compound & space group & functional & remark & formation energy per atom [eV atom⁻¹] \\
\hline
ZnGePAs & #160 & WC & doubtful: it includes the strain energy of another functional's geometry & 0.0 \\
PdNiGeSi & #25 & GGA-PBE & doubtful: it includes the strain energy of another functional's geometry & -0.3 \\